SevenNet-0 (machine-learned potential) predicts that Mn2IrCo2CuAl2 (Fmm2, orthorhombic) has a V/N of 12.7 A^3/atom.
MACE-MPA-0+D3(BJ) (machine-learned potential) predicts that RuO4 (C2/c, monoclinic) (-1.5% uniaxial strain along [100]) has a V/N of 15.4 A^3/atom.
r²SCAN predicts that Ti5As3 (P6_3/mcm, hexagonal) has a V/N of 15.9 A^3/atom.
r²SCAN gives Ta3W4 (I4/mmm, tetragonal) a V/N of 16.7 A^3/atom.
r²SCAN+D3(BJ) gives In2S2Te (R3m, rhombohedral) (-0.75% uniaxial strain along [0001]) a V/N of 25.1 A^3/atom.
LDA gives MgPbSSe (R3m, rhombohedral) a V/N of 22.2 A^3/atom.
r²SCAN gives BaPbSc4O8 (F-43m, cubic) a V/N of 14.8 A^3/atom.
r²SCAN predicts that Ba4TiRuO8 (Cmmm, orthorhombic) (-1.5% uniaxial strain along [010]) has a V/N of 15.3 A^3/atom.
MACE-MPA-0 (machine-learned potential) predicts that Al6Si5 (R-3c) has a V/N of 19.3 A^3/atom.
r²SCAN predicts that Ir3Au2 (R-3m, rhombohedral) has a V/N of 15.5 A^3/atom.
PET-OMat-S (machine-learned potential) gives AuAg2Sn4 (C2/m, monoclinic) (-1.5% biaxial strain in the (001) plane) a V/N of 23.9 A^3/atom.
GGA-PBEsol predicts that ordered Hf0.5Ti0.5MoSi2 (Pmm2, orthorhombic) (at 4.5 GPa) has a V/N of 14.8 A^3/atom.